How well do first-principles methods describe RhSi (Pnma)?

Density. In the lab it is 8.071 g/cm³ (MnP type, X-ray density). Calculations give 8.06 g/cm³ with PBEsol, 7.817 g/cm³ with PBE, 7.96 g/cm³ with r2SCAN and 8.02 g/cm³ with r²SCAN+rVV10.